{"formula": "amorphous InGaZnO4 surface model (OH coverage = 6.9 nm⁻²)", "case": "band of the Si-H stretch of SiH3 bonded to O (the 2nd highest in wavenumber of 3 such; one mode per cell) at the reacting site after the step O-H* + SiH3(NiPr2) → O-SiH3* + HNiPr2, cell area 1.2 nm²", "xc": "rev-vdW-DF2", "remark": "not checked against measurements; one small patch, and a learned potential made the glass; the product may have lower forms", "infrared intensity per cell for polarization perpendicular to the surface [km/mol]": 27}
{"formula": "OCH3-functionalized α-cristobalite SiO2(101) (4.9 groups/nm²)", "case": "surface C atom (bonded to 3 H, and to N of the adsorbate; 2.1 Å above the adsorbate-free surface's top heavy atom) beside reacted SiMe3(NMe2) (split into C3H9Si (on O) and C3H9N (with CH3 from the slab, with no bond to the surface)), at a coverage of 0.61/nm²", "xc": "HSE06 ΔSCF on r²SCAN+rVV10 geometries", "remark": "its lab check passed, but had no case like this; other products may be lower", "C 1s binding energy (referenced to the vacuum level of the adsorbate-free surface, calibrated to one measured line) [eV]": 290.36}